With r2SCAN, we obtain for Na$_3$ScAl$_2$F$_{12}$ [C2] a static ε$_r$ of 8.3.
With HSE06, we obtain for NaScTi$_2$O$_6$ [Pmc2$_1$] a heat of formation of -3.11 eV/atom.
With Boltzmann transport at a constant relaxation time (r2SCAN's bands fitted to HSE06's, with spin-orbit coupling), we obtain for Cs$_2$KAu$_3$Sb$_2$ [R$\bar{3}$m] (temperature: 600, bands: hse06, doping: 20) a p-type Seebeck coefficient S (CRTA, p = 10²⁰ cm⁻³, T = 600 K) of 291 μV/K, a transport effective mass of holes for p = 10²⁰ cm⁻³ at 600 K of 0.96 m_0, a p-type Fermi surface complexity factor N$_v$*K* at 10²⁰ cm⁻³ and 600 K of 3.5, a p-type PF_max (600 K, τ = 10 fs) of 33.6 μW/(cm K²), a peak thermoelectric power factor (PF) for holes along the most favourable axis at 600 K with a constant relaxation time of 10 fs of 36.0 μW/(cm K²) and a thermoelectric power factor (PF) anisotropy ratio, best/worst axis, with hole doping optimised for the best axis (T = 600 K) of 1.1.
Calculations on MgCu2-type ZrV$_2$ with r2SCAN, from the optical spectrum yield a ħω_p (Drude) of 3.39 eV.
Calculations on CsRh$_2$In$_9$ [P6/mmm] with r2SCAN yield a calculated density of 7.53 g/cm^3, an E$_{compound}$ − E$_{competing}$ phases of -22 meV atom⁻¹, an atomisation energy per atom of 3.14 eV/atom and a total DOS at the Fermi energy of 0.17 per eV per atom.
With r2SCAN+rVV10, we obtain for wurtsalt ZnZrN2 [P3m1] a mean atomic volume of 12.2 A^3/atom.
Calculations on NbTe$_4$I [C2/m] with HSE06 yield a calculated bandgap of 0.79 eV.
Calculations on Ni$_2$CdIn$_2$ [P$\bar{3}$m1] with r2SCAN yield a calculated density of 8.73 g/cm^3, an E$_{compound}$ − E$_{competing}$ phases of 45 meV atom⁻¹, an atomisation energy per atom of 3.17 eV/atom and a total DOS at the Fermi energy of 0.43 per eV per atom.
Calculations on NaPd$_3$H$_2$ [P4/mmm] with phonons alone in r2SCAN, at 300 K yield an electron λ$_{mfp}$ (300 K, r2SCAN) of 9.5 nm.
With optB86b-vdW, we obtain for HgBr2 [Cmc21] a heat of formation of -0.43 eV/atom. In the lab, it shows a formation enthalpy of -170.7 kJ/mol, or -0.5897 eV/atom (298 K).
With rev-vdW-DF2, we obtain for Zr4P3Cl2 [P-3m1] a calculated density of 4.87 g/cm^3 and a total DOS at the Fermi energy of 0.40 per eV per atom.
With r2SCAN, we obtain for NaZn$_2$BO$_4$ [Pmn2$_1$] a heat of formation of -2.00 eV/atom.
Calculations on Rh$_3$HgInS$_2$ [R$\bar{3}$m] with derived from ABINIT (r2SCAN) and from Eliashberg theory (on PBEsol's linear response) yield a μ₀H_c(0 K) of 3 mT.
Calculations on MgPtSi [Pnma] with r2SCAN, for the best-conducting or the mean polarisation yield a lowest plasmon excitation energy (polarization-averaged or polarized along the best-conducting direction) of 17.38 eV.
With r2SCAN+rVV10, we obtain for Cs2AgP3O9 [R3] a calculated minimum direct band gap of 3.99 eV.
With r2SCAN, we obtain for Na$_2$CuP [Cmcm] a calculated density of 3.01 g/cm^3, an E$_{compound}$ − E$_{competing}$ phases of -37 meV atom⁻¹ and an atomisation energy per atom of 2.83 eV/atom.